Formula, System, Functional, Remark, (2+/0) CTL below the CBM [eV], "(+2/0) charge transition level below the conduction band minimum, after any downhill hop in each charge state [eV]"
an O vacancy holding two H in amorphous InGaZnO4 of low density (4.75 g/cm³), mean over sites, DD-PBE0, a learned potential made the glass; not checked against measurements, 0.45, 0.47